At the r2SCAN meta-GGA level, TiP2 [Pnma] (r2SCAN structure, axes b < a < c) shows a ballistic conductance per area (across the (001) plane) of 0.127 ×10¹⁵ S/m², a ballistic conductance per area (across the (100) plane) of 0.202 ×10¹⁵ S/m², a ballistic conductance per area (across the (010) plane) of 0.215 ×10¹⁵ S/m², a ballistic conductance per area (across the (110) plane) of 0.218 ×10¹⁵ S/m², a ballistic conductance per area (across the (101) plane) of 0.187 ×10¹⁵ S/m² and a ballistic conductance per area (across the (011) plane) of 0.205 ×10¹⁵ S/m².
According to r2SCAN meta-GGA, an O atom (bonded to 3 In and 1 Zn; 3.23 Å from the defect) at interstitial H (charge -1; as H on metal; nearest metals Zn at 1.7 Å, In at 1.9 Å, In at 2.9 Å, Zn at 3.1 Å and In at 3.5 Å) in amorphous oxide with a metal composition of In:Ga:Zn = 5:1:3 (remark: not checked against measurements; a learned potential made the glass; usually not the lowest form at this charge; includes a lasting rearrangement of the glass; without the cell's charged background, about 0.2 eV higher per unit of positive charge; with the core hole its sign may differ) has an initial-state O 1s binding-energy shift (relative to its element's mean in the defect-free film) of 0.62 eV and an initial-state O 1s binding-energy shift (relative to the same atom without the defect) of 0.28 eV.
According to r2SCAN+rVV10//rev-vdW-DF2, the elementary step CNH* → CN* + H* on the Ni-terminated (100) surface of δ-Ni$_{2}$Si (axes b < a < c) (remark: the same calculation in rev-vdW-DF2 missed its lab check) has an activation barrier from the adsorbed reactant of 0.89 eV.
At the r2SCAN with HSE06 band edges level, O-site P in monoclinic HfO$_{2}$ [P2$_{1}$/c, no. 14] (4e site, 3×Hf + 1×O coordination, d$_{avg}$ = 2.19 Å, optimal growth limit for incorporation, with μ_P − μ_P(elemental) = -0.16 eV and μ_O − μ_O(elemental) = -4.35 eV) (remark: an unsure finite-size correction; not checked against measurements) shows a formation energy with Fermi level at valence band top (charge +5) of -9.35 eV and a formation energy with Fermi level at valence band top (charge +4) of -6.53 eV.
At the transition-state theory on ωB97M-V//r2SCAN+rVV10 level, the reaction ethanedithiol → C2H5S2* + H* (by S-H scission, opening one of the surface's Si-O bonds; ethanedithiol = 1,2-ethanedithiol) on amorphous SiO2 with 4.1 OH per nm² (1.45 nm² cell, gas at 10 Pa) (remark: r2SCAN+rVV10 missed its lab check on sticking probabilities; one patch of a glass that a learned potential made; the slab has a lower form) shows a Arrhenius activation energy of the reaction from the adsorbed state (250 °C) of 1.59 eV, a log10 of the rate constant of the reaction from the adsorbed state in s⁻¹ (250 °C) of -3.8, a log10 of the reverse rate constant in s⁻¹ (250 °C) of 1.7 and a log10 of the forward rate per site in s⁻¹, ignoring the reverse reaction (250 °C) of -8.5.
At the B2GP-PLYP-D3(BJ)//ωB97X-D3(BJ) level, the gas-phase ion-pair formation e⁻ + SiCl(OH)3 → SiCl(OH)2⁺ + OH⁻ + e⁻ (remark: not checked against measurements) shows a thermochemical threshold energy at 0 K of 11.08 eV.
According to rev-vdW-DF2, an atomic O adlayer on the Sc/Si-terminated ScSi(010) surface (c < a < b) (slab cell with a surface area of 1.16 nm²) (remark: lies above a mixture of thinner and denser layers in rev-vdW-DF2; the program warned about an electronic state) has a work function (5.2 per nm²) of 3.89 eV, a mean Bader charge per adsorbate (5.2 per nm²) of -1.41 e, a work function (6.9 per nm²) of 3.89 eV and a mean Bader charge per adsorbate (6.9 per nm²) of -1.44 e.
According to r2SCAN+rVV10, Hf$_{0.5}$Zr$_{0.5}$O$_{2}$:Ga (12.5 cat%) in the monoclinic P21/c phase with compensating V_O on 3.12% of sites (polar-phase (111) in-plane lattice, ε$_{∥}$ = 0%, this phase in its lowest-energy epitaxial orientation, single quasirandom Hf$_{14}$Zr$_{14}$Ga$_{4}$O$_{62}$ supercell) (remark: the monoclinic phase is strongly distorted) has an effective coordination number of Ga of 5.0, a mean bond length of Ga of 1.959 Å, an effective coordination number of Hf of 6.2, a mean bond length of Hf of 2.114 Å, an effective coordination number of Zr of 6.0 and a mean bond length of Zr of 2.119 Å.